RuVSi (F-43m) (lattice parameters set to VNiSi values) was studied in PW91, where its electronic density of states near the Fermi level (within about 0.2 eV) equals 1.290 states/eV per atom and its Fermi-surface average of vF equals 2.660 10⁵ m/s. Within optB88-vdW, V2S3Te (P3m1) is found to have an electronic density of states near the Fermi level (within about 0.2 eV) of 0.676 states/eV per atom, a spin polarisation of the electronic states near the Fermi level of -34.22 % and a largest local magnetic moment (spin contribution) of 0.661 Bohr magnetons. ordered Hf1.5Zr1.5AlN (Amm2) ((100) in-plane biaxial strain of +3.6%) was studied in DFT-LDA, where its electronic density of states near the Fermi level (within about 0.2 eV) equals 0.552 states/eV per atom. Within GGA-PBEsol, Al2CuNi (P3m1) is found to have an electronic density of states near the Fermi level (within about 0.2 eV) of 0.427 states/eV per atom, a Fermi-surface average of vF of 5.498 10⁵ m/s, a polarization-averaged intraband plasma energy of 6.161 eV, an ωp (basal plane) of 5.832 eV, an intraband plasma energy for polarisation parallel to the c axis of 6.773 eV and a direction-averaged ρλ of 9.504 10⁻¹⁶ Ω m². Within LAK, ordered BeIr2Ga0.5Al0.5 (R-3m) ((0001) in-plane biaxial strain of -0.8%) is found to have an electronic density of states near the Fermi level (within about 0.2 eV) of 0.217 states/eV per atom. Within SCAN, Ti3WSi4 (Pmm2) (uniaxial [001] strain of -1.5%) (remark: doubtful: the average over energy may be far from the value at the Fermi level itself, and can even change the other way) is found to have an electronic density of states near the Fermi level (within about 0.2 eV) of 0.433 states/eV per atom. MnHg2Ge2 (Fmmm) was studied in GGA-PBEsol (remark: not the ground state), where its electronic density of states near the Fermi level (within about 0.2 eV) equals 0.390 states/eV per atom, its spin polarisation of the electronic states near the Fermi level equals 46.19 % and its largest local magnetic moment (spin contribution) equals 0.778 Bohr magnetons. Within GGA-PBE, Pt2LuSi2 (I4/mmm) is found to have an electronic density of states near the Fermi level (within about 0.2 eV) of 0.545 states/eV per atom.